## ordered WSe₁.₅S₀.₅ [Cm, no. 8], +3% biaxial strain in (100), no Poisson relaxation
GW (G0W0@PBE) results
theoretical band gap: 1.11 eV

## KNaPbN2 [P-4m2]
PBE results
remark: doubtful
near-Fermi-level density of states (DOS, window half-width ≈ 0.2 eV): 0.140 states/eV per atom